Computed values

crystal; case; method; remark; result
amorphous Si3N4 with 4.3 NH2 and 4.3 NH per nm²; "reaction N-H* + Ru(tmm)(CO)3 → N-Ru(CO)3(tmm·H)* (Ru(tmm)(CO)3 = tricarbonyl(trimethylenemethane)ruthenium) at a full inhibitor layer of butyltrihydroxysilane (bound by Si(nBu)(OH)3 + NH2* → SiC4H11O3* + NH3; 3.4 per nm²), less one molecule per cell,, 1.16 nm² cell, gas at 10 Pa"; transition-state theory on r2SCAN+rVV10; "not checked against measurements; its edge-sharing tetrahedra may be unusually reactive; one patch of a glass that a learned potential made; the product can fall back, so it assumes a further step that takes 1 s; the reference layer relaxed to a lower form; the slab has a lower form; with estimated vibrations"; "lg(r_net / s⁻¹) per site, competing pathways excluded, T = 150 °C -21.2; lg(r_net / s⁻¹) per site, competing pathways excluded, T = 250 °C -19.7; lg(r_net / s⁻¹) per site, competing pathways excluded, T = 350 °C -18.7"
bare Ru(0001) surface; "reaction MoO2Cl2 → MoOCl2* + O* at a full inhibitor layer of acetic acid (bound by AcOH → C2H3O2* + ½ H2; 7.6 per nm²), less one molecule per cell,, 1.57 nm² cell, gas at 10 Pa"; transition-state theory on optB88-vdW//r2SCAN+rVV10; "not checked against measurements; an unconfirmed saddle; the adsorbed precursor is ionized, so this holds only at about one per cell; the product can fall back, so it assumes a further step that takes 1 s; with estimated vibrations"; "lg(r_net / s⁻¹) per site, competing pathways excluded, T = 250 °C -11.8; lg(r_net / s⁻¹) per site, competing pathways excluded, T = 400 °C -12.2; lg(r_net / s⁻¹) per site, competing pathways excluded, T = 550 °C -12.4"